Computed values

- rhombohedral barium metatitanate, (11-20) biaxial strain, ε = +1.6%: DFT-PBEsol lowest optical phonon at the zone centre (negative if imaginary) 147.7 cm⁻¹, mean electronic relative permittivity 5.750, long-wavelength refractive index (mean over directions) 2.398 [lab value: unstrained BaTiO3 (P4mm): electronic permittivity = 5.8 (from n squared); unstrained BaTiO3 (phase not stated): refractive index = 2.4 (single crystal, at 589 nm, described as isotropic)]
- rhombohedral S1 Sc2 Te1 (space group No. 160): PET-MAD-S 1.6 (machine-learned potential) lowest optical phonon at the zone centre (negative if imaginary) 143.6 cm⁻¹
- tetragonal Cu1 Ta2 (space group No. 139), keeping the Ta2Pt lattice: EAM (force field) (remark: doubtful: it relaxed to a cell whose proportions differ from the given one's by over 8%) lowest optical phonon at the zone centre (negative if imaginary) 58.55 cm⁻¹
- tetragonal Al1 Se1 Sn1 (space group No. 129): DFT-PBEsol lowest optical phonon at the zone centre (negative if imaginary) -78.60 cm⁻¹
- hexagonal titanium(IV) telluride (TiTe2) (space group No. 186), (0001) biaxial strain, ε = +4.5%: DFT (LDA) lowest optical phonon at the zone centre (negative if imaginary) 21.60 cm⁻¹
- tetragonal Al2 In1 N1 P2 (space group No. 119): MACE-MPA-0 (machine-learned potential) lowest optical phonon at the zone centre (negative if imaginary) 80.81 cm⁻¹
- CuAu-ordered copper aluminum selenide, -1.6% strain applied along the [110] axis: PET-MAD-S 1.6+D3(BJ) (machine-learned potential) lowest optical phonon at the zone centre (negative if imaginary) 70.37 cm⁻¹
- tetragonal Au1 Hf1 Ti2 (space group No. 123), keeping the HfZr2Au lattice: PET-OMat-S (machine-learned potential) lowest optical phonon at the zone centre (negative if imaginary) 50.69 cm⁻¹